DFT results

| Formula | Symmetry | Functional | Volume [Å³ per atom] |
|---|---|---|---|
| tetragonal Ca2 Cl7 K3 | I4/mmm, tetragonal | r2SCAN+rVV10 | 30.5 |
| orthorhombic Ge2 S1 Se1 | Pmc2₁, orthorhombic | r2SCAN+rVV10 | 22.4 |
| tetragonal Er1 Pt2 Si2 | P4/nmm, tetragonal | r2SCAN | 16.9 |
| HoFe6Ga6 | Immm | r2SCAN | 14.1 |